First-principles data

Q: What does r2SCAN+U give for V3Si2O8 (Pc, monoclinic)?
A: The cell volume per atom is 10.1 Å^3/atom.

Q: What does r2SCAN+rVV10 give for the (301) surface of La4SnBi2 (I-42d)?
A: The surface energy per unit area is 0.95 J/m².